DFT results

According to r²SCAN, zirconium nitride (Fm3̄m, cubic) (uniaxial tension along [111] superimposed on a constant hydrostatic tensile stress of 2 GPa, other stress components relaxed, stress and strain relative to the hydrostatic state) (remark: past the first instability in r2SCAN) has a distance between the Zr-N neighbours that the load stretches most (at 35% tensile strain) of 2.542 Å, a distance between the Zr-N neighbours that the load stretches most (at 37.5% tensile strain) of 2.567 Å, a distance between the Zr-N neighbours that the load stretches most (at 40% tensile strain) of 2.592 Å, a distance between the Zr-N neighbours that the load stretches most (at 42.5% tensile strain) of 2.615 Å, a distance between the Zr-N neighbours that the load stretches most (at 45% tensile strain) of 2.639 Å and a distance between the Zr-N neighbours that the load stretches most (at 47.5% tensile strain) of 2.661 Å.